Computed values

| compound | system | theory | remark | D(0 K) [eV] |
|---|---|---|---|---|
| anion dissociation (AsClBr2⁻ → AsClBr⁻ + Br, gas phase) | - | ωB97M-V//ωB97X-D3(BJ) | not checked against measurements; a ground state's spin is unsure | 2.60 |
| fragmentation of gas-phase Co(SiH3)(CO)4⁺ to CO⁺ and neutral Co(SiH3)(CO)3 | - | ωB97M-V//ωB97X-D3(BJ) | not checked against measurements; the double hybrid and the other functionals disagree | 7.98 |
| gas-phase dissociation CF3OCH3⁻ (in loosely held pieces) → CF3O + CH3⁻ | parent molecule: methyl trifluoromethyl ether | ωB97M-V//ωB97X-D3(BJ) | not checked against measurements | 4.52 |
| reaction ZrI3⁺(g) → ZrI2(g) + I⁺(g) | - | ωB97M-V//ωB97X-D3(BJ) | not checked against measurements; includes a large, rough spin-orbit shift | 6.37 |
| reaction NiO2⁺(g) → NiO(g) + O⁺(g) | - | ωB97M-V//ωB97X-D3(BJ) | not checked against measurements; unsure, as CCSD(T) disagrees; spin-contaminated | 6.11 |
| the gas-phase dissociation Ge(OH)(dmap)⁻ (rearranged) → Ge(dmap)⁻ (rearranged) + OH | dmap: 1-dimethylamino-2-propoxo | ωB97M-V//ωB97X-D3(BJ) | not checked against measurements; the ion is at best metastable; a dipole-bound anion wouldn't show in this basis | 4.08 |
| gas-phase dissociation AlCl(NHMe)⁻ → Al(NHMe) + Cl⁻ | - | ωB97M-V//ωB97X-D3(BJ) | not checked against measurements | 1.44 |
| gas-phase dissociation GaMe2(nBu)⁻ → GaMe(nBu)⁻ + CH3 | - | ωB97M-V//ωB97X-D3(BJ) | not checked against measurements; the ion is at best metastable | 2.05 |
| the gas-phase dissociation SnCl(OH)2⁺ → Sn(OH)2 + Cl⁺ | - | ωB97M-V//ωB97X-D3(BJ) | not checked against measurements | 6.51 |
| the gas-phase dissociation ClF3⁺ → ClF2⁺ + F | - | ωB97M-V//ωB97X-D3(BJ) | not checked against measurements | 0.33 |
| the gas-phase dissociation W(CO)5(N2)⁺ → W(CO)4(N2)⁺ + CO | - | ωB97M-V//ωB97X-D3(BJ) | not checked against measurements; far from the other functionals | 1.74 |
| Cl⁻ formation from gas-phase SiOCl⁻ by neutral loss of SiO | - | ωB97M-V//ωB97X-D3(BJ) | not checked against measurements | 1.40 |
| reaction CoOF⁺(g) → CoO(g) + F⁺(g) | - | ωB97M-V//ωB97X-D3(BJ) | not checked against measurements; a ground state's spin is unsure; spin-contaminated | 10.93 |
| gas-phase dissociation Co(CO)(NO)(SMe2)⁺ → Co(CO)(SMe2)⁺ + NO | - | ωB97M-V//ωB97X-D3(BJ) | not checked against measurements; spin-contaminated | 0.85 |
| the gas-phase dissociation GeCl(OMe)⁺ → GeCl⁺ + OCH3 | - | ωB97M-V//ωB97X-D3(BJ) | not checked against measurements | 1.49 |
| the gas-phase dissociation Zr(OiPr)2⁻ → Zr(OiPr)⁻ + OiPr | - | ωB97M-V//ωB97X-D3(BJ) | not checked against measurements | 5.25 |